First-principles data

PdNiAu₂ (space group No. 123) by RPBE (remark: doubtful: it includes the strain energy of another functional's geometry) => formation energy per atom 0.04 eV/atom
GeSi2 (space group C2/m) by optB86b-vdW (remark: doubtful: it includes the strain energy of another functional's geometry) => formation energy per atom 0.02 eV/atom
ordered HfSe₁.₅Te₀.₅ (space group No. 164) by optB88-vdW (remark: doubtful: it includes the strain energy of another functional's geometry) => formation energy per atom -1.27 eV/atom
ordered In₀.₄Al₀.₆As (space group No. 44) by MACE-MPA-0 (machine-learned potential) => formation energy per atom -0.37 eV/atom